Computed values

Within SevenNet-l3i5+D3(BJ) (machine-learned potential), Sr4PSbICl (P-1) (P-1 order) is found to have a volume of 34.3 Å³ per atom.